When a (001)-oriented surface of MnBi2Se4 (C2/m) is calculated with band alignment (HSE06, as a correction to r2SCAN+rVV10), the HSE06 min(CBO, VBO) vs. GaAs is -0.15 eV, the hole barrier height Φ_h from GaAs (HSE06, most stable facet) is -0.15 eV and the conduction-band discontinuity with respect to GaAs (HSE06 hybrid functional, lowest-energy surface) is 0.16 eV.